* Tl₂UTe₂O₈ (space group #2): DFT (r2SCAN) electron density of states mass 26 m_e, effective density of conduction states at 300 K 3.3e+21 per cm³, distance to the next conduction band 0.10 eV, hole mass 3.3 m_e, hole density of states mass 4.6 m_e, effective density of valence states at 300 K 2.5e+20 per cm³
* NaCa2LaS4 (space group P2/m): DFT (r2SCAN) electron density of states mass 0.80 m_e, effective density of conduction states at 300 K 1.8e+19 per cm³, distance to the next conduction band 1.56 eV, hole mass 1.4 m_e, hole density of states mass 1.9 m_e, effective density of valence states at 300 K 6.5e+19 per cm³